According to r2SCAN, Ag4Ba2In3Zn (space group P-4m2, tetragonal) has a reflectance at a wavelength of 450 nm of 62 %, a reflectance at a wavelength of 550 nm of 70 %, a reflectance at a wavelength of 633 nm of 67 % and a reflectance at a wavelength of 650 nm of 68 %.